Computed values

Crystal & Symmetry & Method & Result \\
\hline
HfCuAu & I4mm & r2SCAN & states at Fermi level with spin-orbit coupling 0.33 per eV per atom \\
Ca2NAt & R-3m & HSE06 & computed least direct gap 2.51 eV; computed band gap with spin-orbit coupling 1.49 eV; computed least direct gap with spin-orbit coupling 1.49 eV \\
TlMo2O2Cl7 & Pmmn & r2SCAN+U+rVV10 & mean electron mass 17.00 m_e \\
BaCuAgSn2 & I-4m2 & r2SCAN & field gradient Vzz (Ba) 1.26 ×10²¹ V/m²; field gradient's asymmetry (Ba) 0.00; quadrupole coupling size (Ba) 7.21 MHz; highest NQR line (Ba) 3.61 MHz; field gradient Vzz (Cu) -0.56 ×10²¹ V/m²; field gradient's asymmetry (Cu) 0.00 \\
CuAu6Zn2 & C2/m & r2SCAN & resistivity times mean free path along worst axis 13.2 ×10⁻¹⁶ Ω m² \\
Nb4SnC2Bi & P-6m2 & r2SCAN & plasma frequency 4.98 eV; rms Fermi velocity 5.70 ×10⁵ m/s; resistivity times mean free path 13.0 ×10⁻¹⁶ Ω m²; lowest plasma frequency 3.88 eV; highest plasma frequency 5.44 eV; resistivity times mean free path along best axis 10.9 ×10⁻¹⁶ Ω m² \\
Hf2TiPt & P4/mmm & r2SCAN & interband ε2 (3 eV) 9.2; interband ε2 (5 eV) 11 \\
Mg5Nb3N8 & R-3m & r2SCAN & absorption of a small sphere in water (400 to 700 nm) 6.1 μm²/μm³; absorption of a small sphere in water (700 to 1350 nm) 8.4 μm²/μm³ \\